DFT results

Within r²SCAN, MgRu₂S₃ [I4/mmm] is found to have a B0 of 62 GPa.
Within r2SCAN+rVV10, TlGeVO5 [P31] is found to have a net spin moment of 0.00 Bohr magnetons per atom.
Within r²SCAN, MgGa₂Te₄ [Pc] is found to have a ΔHf of -0.59 eV/atom.
Within r²SCAN, CsPd₄Te₂ [Cmmm] is found to have a calculated energy band gap of 0.00 eV.
Within r2SCAN+rVV10, Ti₉GeAs₈ [P-6m2] is found to have a modulus of rigidity (G) of 75 GPa and an elastic modulus of 189 GPa.
Within HSE, Li₂SrCu₂N₂ [P4/mbm] is found to have a calculated energy band gap of 0.44 eV.
luzonite-type In₀.₂₅Ga₀.₇₅As was studied in HSE06+D3, where its calculated minimum vertical gap between the valence and conduction bands equals 1.16 eV, its calculated Eg^SOC equals 1.04 eV, its calculated density equals 5.55 g/cc and its decomposition energy (negative if stable) equals 19 meV per atom. In the lab, In0.25Ga0.75As (alloy, F-43m) shows a band gap of 1.18 eV (film, strained on GaAs, optical measurement).
Within HSE, CuHg₂PCl₂ [Fdd2] is found to have a calculated energy band gap of 2.46 eV.
Within r²SCAN, TiCrC₂ [R-3m] is found to have a ΔHf of -0.43 eV/atom.
Within r²SCAN, GaAl₂Ge₂As₃ [R3m] is found to have a ΔHf of -0.40 eV/atom.
The (001) face of SrRh [I4₁/amd] was studied in r²SCAN, where its γ_surf equals 0.47 J/m².
Within r²SCAN, CuIr₂O₆ [P321] is found to have a B0 of 250 GPa.
The (100) face of Mn₆Si₅ [Ibam] was studied in r²SCAN, where its r2SCAN molecular adsorption energy of NH₃ equals -1.24 eV.
Within r²SCAN, Ca₄Ga₇AlO₁₆ [Pmn2₁] is found to have a ΔHf of -2.56 eV/atom.
The (100) surface of Mg3Zn12GeF32 [Cmmm] was studied in r2SCAN+rVV10, where its γ_surf equals 0.71 J/m².
Within HSE, BaIr₄Sn₂Sb₁₀ [C2/m] is found to have a calculated energy band gap of 0.25 eV.